Computed values

monoclinic BaInGa2Ge (C2), Si(Ge) defect, substitution level 1/5 by r2SCAN → electronic DOS in a window of about ±0.4 eV centered on the Fermi energy 0.304 states/eV per atom
hexagonal tungsten mononitride (P6_3mc), Bi(W) defect (site 2 of 2), substitution level 1/16 by PBEsol → electronic DOS in a window of about ±0.4 eV centered on the Fermi energy 0.419 states/eV per atom
trigonal HfSnSe2Te2 (P3m1) by r²SCAN+rVV10 → electronic DOS in a window of about ±0.4 eV centered on the Fermi energy 0.170 states/eV per atom
monoclinic LaPtSn2 (P2_1/m) by AM05 → electronic DOS in a window of about ±0.4 eV centered on the Fermi energy 0.387 states/eV per atom
Si8C7Ge (Pmm2), neutral C vacancy (site 3 of 5), 32-atom cell by SCAN+rVV10 → electronic DOS in a window of about ±0.4 eV centered on the Fermi energy 0.089 states/eV per atom
tetragonal MgTiZn6 (P4/mmm), Mg(Ti)⁰ defect, cell size N_atoms = 32 by r2SCAN → electronic DOS in a window of about ±0.4 eV centered on the Fermi energy 0.424 states/eV per atom
V4SbSe8 (I-4m2), neutral H interstitial, 26-atom cell by PBEsol → electronic DOS in a window of about ±0.4 eV centered on the Fermi energy 0.581 states/eV per atom, degree of spin polarisation around E_F -5.08 %, total spin magnetic moment of the cell 5.414 μB, largest atomic spin magnetic moment 0.922 μB
monoclinic W2Ru3Ir3 (Pm), v(Ir)⁰ defect (site 2 of 3), cell size N_atoms = 32 by r2SCAN → electronic DOS in a window of about ±0.4 eV centered on the Fermi energy 0.597 states/eV per atom
tetragonal RuPt2CuAl2 (P-4m2), Cu(Pt)⁰ defect, cell size N_atoms = 24 by HSE06 → electronic DOS in a window of about ±0.4 eV centered on the Fermi energy 0.409 states/eV per atom
rhombohedral Al2Mo3W2 (R-3m) by r2SCAN → electronic DOS in a window of about ±0.4 eV centered on the Fermi energy 0.753 states/eV per atom, mixing enthalpy with respect to R-3m Al2W5 and R-3m Al2Mo5 -37.69 meV/atom
monoclinic Sr5CaZn6 (C2/m), Hf(Sr) defect (site 3 of 3), substitution level 1/15 by PBEsol → electronic DOS in a window of about ±0.4 eV centered on the Fermi energy 0.708 states/eV per atom
D019 WIr3, Y(W) defect, dopant: Y, 25% by PBEsol → electronic DOS in a window of about ±0.4 eV centered on the Fermi energy 0.457 states/eV per atom
rhombohedral Ge2Se3 (R-3m), P(Se) defect (6-fold site), substitution level 1/21 by rVV10 → electronic DOS in a window of about ±0.4 eV centered on the Fermi energy 0.476 states/eV per atom
trigonal TiMoS2Se2 (P3m1), Cl(S) defect (next to 3 Ti), substitution level 1/8 by MGGAC → electronic DOS in a window of about ±0.4 eV centered on the Fermi energy 0.318 states/eV per atom
tetragonal Co2NbGe2 (I4/mmm) by HISS+SOC → electronic DOS in a window of about ±0.4 eV centered on the Fermi energy 0.335 states/eV per atom
hexagonal U2CuAuSn2 (P-6m2), Ga(Sn) defect (next to 2 Au, 3 Cu and 6 U), dopant: Ga, 25% by r2SCAN → electronic DOS in a window of about ±0.4 eV centered on the Fermi energy 0.872 states/eV per atom, degree of spin polarisation around E_F 47.29 %, total spin magnetic moment of the cell 12.34 μB, largest atomic spin magnetic moment 2.475 μB
triclinic La13Zn2 (P-1) by HISS → electronic DOS in a window of about ±0.4 eV centered on the Fermi energy 1.071 states/eV per atom
cubic V3Ga2N (P4_132), O(N) defect, substitution level 1/4 by r2SCAN → electronic DOS in a window of about ±0.4 eV centered on the Fermi energy 0.637 states/eV per atom
tetragonal YCo4Ga8 (I4/mmm), H(i)⁰ defect, cell size N_atoms = 26 by N12 → electronic DOS in a window of about ±0.4 eV centered on the Fermi energy 0.631 states/eV per atom
trigonal Ga2AlNAs2 (P3m1), C(N) defect (next to 1 Al), dopant: C, 12.5% by HSE06 → electronic DOS in a window of about ±0.4 eV centered on the Fermi energy 0.078 states/eV per atom
monoclinic CuPdCo8Ni (Cm) by PBEsol → electronic DOS in a window of about ±0.4 eV centered on the Fermi energy 1.026 states/eV per atom, degree of spin polarisation around E_F -64.22 %, largest atomic spin magnetic moment 1.728 μB, mixing enthalpy with respect to C2/m Pd2Co8Ni and C2/m Cu2Co8Ni -2.553 meV/atom
rhombohedral Ti3GaC (R-3m) by PBEsol → electronic DOS in a window of about ±0.4 eV centered on the Fermi energy 0.656 states/eV per atom
orthorhombic Li5Cu (Amm2) by LDA → electronic DOS in a window of about ±0.4 eV centered on the Fermi energy 0.412 states/eV per atom
tetragonal VMnIr2 (P4/mmm), Ru(Ir) defect, substitution level 1/16 by r²SCAN+rVV10 (remark: doubtful) → electronic DOS in a window of about ±0.4 eV centered on the Fermi energy 0.832 states/eV per atom, degree of spin polarisation around E_F -38.26 %, total spin magnetic moment of the cell 15.71 μB, largest atomic spin magnetic moment 3.228 μB